First-principles data

compound  space group  theory  reflectivity (450 nm) [%]  reflectivity (550 nm) [%]  reflectivity (633 nm) [%]  reflectivity (650 nm) [%]
orthorhombic MnCu4Al  Cmmm  DFT (r2SCAN)  47  51  57  59
tetragonal In2CrF4  I4/mmm  r²SCAN+U  12  9  8  8